Calculated properties

r²SCAN predicts that the (011) facet of YAM (YAM) (terminated by a half layer of O, with a half layer of O and Al beneath, from the bulk band edges) has an ionization potential of 6.55 eV.
HSE predicts that a S-site vacancy in YIn3S6 [P2_1/m] (site multiplicity 2, Wyckoff letter e, coordinates 0.1 0.25 0.45) (remark: further charges may be stable) has a (2+/0) level relative to the valence band maximum of 1.30 eV and a (2+/0) level's depth below the conduction band minimum of 0.67 eV.
r²SCAN predicts that the (110) facet of TcAl6 [Cmcm] (Al-terminated, with 2 Al beneath) has a WF of 4.31 eV.
r²SCAN predicts that the (101) facet of Ta4N5 [I4/m] (N-terminated, with Ta beneath) has a surface energy σ of 2.14 J m⁻².
r2SCAN with HSE06 band edges gives a H interstitial in half-Heusler YNiSb (in the growth limit that most favours this defect) (remark: further charges may be stable) a formation energy with the Fermi level at midgap of 1.45 eV.
HSE gives RbH2SBr [Pmma] a theoretical bandgap in the monolayer limit of 4.79 eV.
r²SCAN predicts that a dilute Cu solute in Nb2CS MAX phase [P63/mmc] (remark: it replaces S; with a chemical potential of -2.07 eV for the replaced atom) has a solution energy E_sol (elemental solute reference) of 0.32 eV.
r²SCAN gives the (110) facet of V6SiSb [Pm-3] (SiSb-terminated, with V beneath) a WF of 4.65 eV.
HSE gives O-site F complexed with O-site F in wurtzite beryllium oxide (remark: F_O–F_O(-3) may not be converged) a binding energy for F_{O}^{2-} + F_{O}^{-} ⇌ (F_{O}-F_{O})^{3-} (isolated defects minus complex) of 1.48 eV.
HSE gives Si-site Ge complexed with Si-site Ti in β-silicon nitride [P6_3/m] a binding energy for Ge_{Si}^{0} + Ti_{Si}^{0} ⇌ (Ge_{Si}-Ti_{Si})^{0} (isolated defects minus complex) of -0.02 eV and a binding energy for Ge_{Si}^{0} + Ti_{Si}^{-} ⇌ (Ge_{Si}-Ti_{Si})^{-} (isolated defects minus complex) of -0.04 eV.
r²SCAN predicts that a self-localized hole in Sr2P2S6 [P2_1/c] has a self-trapping energy of 0.19 eV, a trap level above the valence band edge of 0.82 eV and a structural distortion energy ΔE_dist of 0.63 eV.
r2SCAN+rVV10 predicts that the (101) facet of KEuCu2Te4 [P4mm] (Te-terminated, with KEu beneath and, on the other side, Cu-terminated, with Te beneath) has a surface energy averaged over both terminations of 0.48 J m⁻² and a mean direction-averaged surface stress (tensile positive) of 0.6 N/m.